## La₃Rh₂In₃ intermetallic [P-62m, #189], (10-10) face, 13.2 Å thick film
r²SCAN results
surface formation energy: 1.0 J m-2

## Mo₂Al intermetallic [P-3m1, #164], (10-11) face, 11.0 Å thick film
EAM (force field) results
surface formation energy: 2.2 J m-2

## alpha-neodymium metaborate, (100) face, 7.9 Å thick film
MACE-MPA-0 (machine-learned potential) results
surface formation energy: 1.1 J m-2

## wolframite-type gallium niobate, (010) face, 16.7 Å thick film
r²SCAN results
surface formation energy: 1.3 J m-2

## Pd8Cu [I4/mmm], (110) surface, 17.3 Å film
LDA results
remark: doubtful: it includes the strain energy of another functional's geometry
surface formation energy: 2.2 J m-2

## ScNi4As2 [P42/mnm], (001) surface, 3.7 Å film
GGA-PBEsol results
surface formation energy: 1.7 J m-2

## Co₂PtTe₆ (cobalt platinum telluride) [P-31m, #162], (11-20) face, 6.7 Å thick film
HSE results
remark: doubtful: it includes the strain energy of another functional's geometry
surface formation energy: 0.8 J m-2

## V₂Ni₃ intermetallic [Cmcm, #63], (001) face, 4.1 Å thick film
PBEsol+SOC results
surface formation energy: 2.5 J m-2

## CaYAgS₃ (calcium yttrium silver sulfide) [P2₁/m, #11], (010) face, 7.8 Å thick film
r²SCAN results
surface formation energy: 0.8 J m-2

## IrNi₂Sb₆ (iridium nickel antimonide) [P-31m, #162], (11-20) face, 13.3 Å thick film
r²SCAN results
surface formation energy: 1.1 J m-2

## Mg₂Sc₂Ir₄B (magnesium scandium iridium boride) [I4/mmm, #139], (101) face, 4.7 Å thick film
GGA-PBEsol results
surface formation energy: 1.7 J m-2

## SrPt4Ga2 [P42/mnm], (001) surface, 4.0 Å film
GGA-PBEsol results
surface formation energy: 1.5 J m-2

## SrAsH [P21/m], (110) surface, 15.8 Å film
PET-OMat-S (machine-learned potential) results
surface formation energy: 0.3 J m-2

## Rb₂CuAuCl₆ (rubidium copper gold chloride) [I4/mmm, #139], (100) face, 7.0 Å thick film
r²SCAN results
surface formation energy: 0.2 J m-2

## Ti₂TaNi₂Al₅ intermetallic [P4/mbm, #127], (100) face, 4.3 Å thick film
PET-OMat-S (machine-learned potential) results
surface formation energy: 1.7 J m-2

## SnTiO₃ (tin titanium oxide) [P2₁/m, #11], (010) face, 3.7 Å thick film
PBEsol+U results
remark: doubtful: it includes the strain energy of another functional's geometry
surface formation energy: 0.5 J m-2